{"formula": "TaSe4", "sg": "P4/mcc, No. 124", "case": "(1 1 0) face, 12.5-Å-thick slab", "xc": "r²SCAN", "remark": "doubtful", "work function φ [eV]": 4.05}